Computed values

Formula & Space group & System & Functional & Remark & Formation enthalpy [eV atom⁻¹] \\
\hline
NbMoS4 & R3m & 1 + 1 superlattice & r2SCAN+rVV10 & - & -1.16 \\
AgInSeS & Pm, No. 6 & (1+1) SL & HSE06 & doubtful: it includes the strain energy of another functional's geometry & -0.44 \\